Compound	Space group	Functional	Shear modulus (Hill average) [GPa]	Young's modulus (Hill average) [GPa]	Poisson's ratio (Hill average)	Longitudinal speed of sound in a polycrystal [km/s]	Transverse speed of sound in a polycrystal [km/s]	Elastic Debye temperature [K]
PbSi4O9	C2	MACE-MPA-0 (machine-learned potential)	72.68	185.3	0.275	6.987	3.894	572.4